Computed values

1. CsAu(SeO4)2 (C2/m): r2SCAN bulk modulus 24 GPa
2. U2W2C3 (C2/m): r2SCAN theoretical density 14.5 g/cm³
3. La3CF5 (C2/c): r2SCAN electric field gradient Vzz at C 0.62 ×10²¹ V/m², (Vxx − Vyy)/Vzz at the C site 0.71
4. Pd3Au3Ga2 (P-62m): r2SCAN plasma frequency 6.02 eV, RMS Fermi velocity 6.79 ×10⁵ m/s, ρλ 10.9 ×10⁻¹⁶ Ω m², plasma frequency along the direction where it is lowest 5.25 eV, maximum plasma energy ħω_p 6.38 eV, ρ × λ (best axis) 10.8 ×10⁻¹⁶ Ω m²
5. La3Pt4Al7 (C2/m): r2SCAN (remark: metallic, and in good metals electrons carry most of the heat) K/G 2.58, longitudinal wave speed cL 4.39 km s⁻¹, transverse speed of sound 2.22 km s⁻¹, Debye sound velocity vD 2.48 km s⁻¹, characteristic Debye temperature Θ 274 K, minimum lattice thermal conductivity 0.67 W m-1 K-1
6. Y2CoGeO6 (P21/c): r2SCAN+U elastic shear modulus 84.4 GPa, elastic modulus 221 GPa, Poisson's ratio (μ) 0.31, theoretical density 6.08 g/cm³, bulk modulus 189 GPa, universal elastic anisotropy index 0.23
7. MgHg2S3 (Imm2): r2SCAN+rVV10 formation energy per atom -0.67 eV atom⁻¹
8. Y5AlGe2 (I4/mcm): r2SCAN number of electrons per f.u. not assigned to any atom 0.14
9. Ba3Al2Bi4 (C2/c): r2SCAN+rVV10 band gap pressure coefficient -15.4 meV/GPa, calculated band gap volume deformation potential 0.46 eV, bulk modulus 29.8 GPa
10. KCuNiF6 (Ima2): r2SCAN+U shifted to the HSE06 gap static index of refraction (electronic only) 1.76, clamped-ion dielectric permittivity ε(∞) 3.11, n at 589 nm 2.14, birefringence Δn at long wavelengths 0.031, Δn(589 nm) 0.239, direct-transition absorption onset at α = 1 × 10⁴ cm⁻¹ 1.96 eV
11. Cs3Mn2O4 (P21/c): HSE06 size of the largest magnetic moment inside any manganese atomic sphere 3.92 μ_B
12. RbAmS4 (P4/nbm): r2SCAN+rVV10 formation energy per atom -1.28 eV atom⁻¹
13. Sc6Cu2Ga (Immm): r2SCAN plasma frequency 1.41 eV, RMS Fermi velocity 1.33 ×10⁵ m/s, ρλ 37.5 ×10⁻¹⁶ Ω m², plasma frequency along the direction where it is lowest 1.37 eV, maximum plasma energy ħω_p 1.43 eV, ρ × λ (best axis) 36.9 ×10⁻¹⁶ Ω m²
14. SrSc4Au5 (P4/mmm): r2SCAN DOS(EF) (with SOC) 0.53 per eV per atom
15. Rb2BeO2 (C2/m): r2SCAN E_hull 13 meV/atom, cohesive energy of the solid 4.14 eV atom⁻¹, theoretical density 3.54 g/cm³
16. Ba2LaRh4Sb3 (P-4m2): r2SCAN dNN(Rh–Sb) 2.67 Å, dNN(La–Rh) 2.79 Å, dNN(Ba–Rh) 3.50 Å